Simulation summary

Q: What does r2SCAN give for ScOsSi in Pnma?
A: The shear modulus is 61.1 GPa and the Young's modulus is 165 GPa.

Q: What does HSE06 give for BeCr12GeO21 in R3, No. 146?
A: The formation energy is -2.29 eV/atom.